First-principles data

- Ba₄Hf₃TiO₁₂ in Amm2, (100) surface plane, top layer BaO, then TiO₂, from the bulk band edges: DFT-r2SCAN ionization potential 3.44 eV